DFT results

the gas-phase reaction BEtCl2 → BEtCl + Cl by r2SCAN-D4//PBE0-D3(BJ) (remark: not checked against measurements) → bond dissociation enthalpy at 298 K 495.7 kJ mol⁻¹
the gas-phase reaction CoEt(CO)4 → CoEt(CO)3 + CO by CCSD(T)//PBE0-D3(BJ) (remark: a large T1 diagnostic) → bond dissociation enthalpy at 298 K 89.3 kJ mol⁻¹
gas-phase reaction ScCp2(NEtMe) → ScCp2 + NEtMe by ωB97M(2)//PBE0-D3(BJ) (remark: not checked against measurements) → bond dissociation enthalpy at 298 K 327.9 kJ mol⁻¹
the gas-phase reaction Hf(OMe)4(NHMe2) → Hf(OMe)4 + HNMe2 by PBE0-D3(BJ) (remark: not checked against measurements) → bond dissociation enthalpy at 298 K 69.1 kJ mol⁻¹, ΔS$_{rxn}$ at 298 K and 1 bar 156 J/(mol K)